At the r2SCAN with half a core hole level, an O atom (neighbours Ga at 1.83 Å (which has 5 O), Zn at 2.03 Å (4 O), In at 2.14 Å (6 O), In at 2.25 Å (5 O); 3.19 Å from the defect) at an O vacancy (charge 0; the missing O was bonded to 2 In and 1 Ga; nearest metals Ga at 1.6 Å, In at 1.8 Å, In at 2.4 Å, Ga at 3.3 Å and Zn at 3.4 Å) in amorphous InGaZnO4 (cooled at 3 K/ps) (1 eV broadening, energy scale calibrated to ZnO's measured peak) (remark: not checked against measurements; a learned potential made the glass) shows a X-ray absorption cross-section σ at O K-edge peak 1 of 2 of 1.14 Mb and an O K-edge absorption cross section at the 2nd of 2 peaks of 0.94 Mb.